| compound | case | theory | remark | ²⁷Al isotropic hyperfine coupling constant [MHz] | b(²⁷Al) = (A∥ − A_iso)/2 [MHz] |
|---|---|---|---|---|---|
| alpha-Al2O3 | complex formed by substitutional C on the Al site and an Al-site vacancy, charge +2, spin 2, about C1 symmetry, nucleus: Al with 6 O at 1.83 to 2.01 Å, 1.86 Å from the atom with the most spin | HSE | the ground state is unsure; the isotropic part lacks core polarization | -7.20 | 0.32 |